With DFT-PBE, we obtain for Ta2YLaO8 in No. 3 a calculated bandgap energy of 3.91 eV.
With DFT (r2SCAN), we obtain for the (100) surface of LaNiGa2 in Cmmm (6.4 Å film) a calculated bandgap energy of 0.00 eV.